DFT results

Calculations on ordered HgSe₀.₂₅Te₀.₇₅ [R3m] with PET-OMAD-S (machine-learned potential) yield a wavenumber of the lowest-lying optical phonon at the Brillouin zone centre (negative if imaginary) of 13.40 cm-1.
Calculations on PbRhMnTi [F4̄3m] with PBEsol yield a bulk elastic modulus of 189 GPa.
With HSE06, we obtain for FeRuTiGe [F4̄3m] an atomic volume of 12.8 Å^3/atom.
Calculations on ordered BiSI₀.₂₅Cl₀.₇₅ [P3m1] with r2SCAN+D4 yield a theoretical band gap of 1.95 eV.